Formula  Space group  Theory  Volume [Å³ per atom]
Ti$_2$CH$_2$  P$\bar{3}$m1  r2SCAN+D4  8.2
CaScB$_3$O$_7$  P2$_1$  r2SCAN  8.8